DFT-r2SCAN run on polar o-Hf₀.₅Zr₀.₅O₂ with 6.25% of the cations replaced by Sn, (111) film at +2% biaxial strain, one quasi-random Hf15Zr15Sn2O64 cell (remark: not checked against measurements) finished: calculated band gap (counting any defect levels) = 4.37 eV
HSE06 on r2SCAN+rVV10 geometries run on (Ba, Zr) co-substituted perovskite CaTiO₃ (6 Ba on Ca sites and 6 Zr on Ti sites per 8 formula units), one quasi-random cell, stress-free, space group P1 (remark: not checked against measurements) finished: calculated band gap = 4.48 eV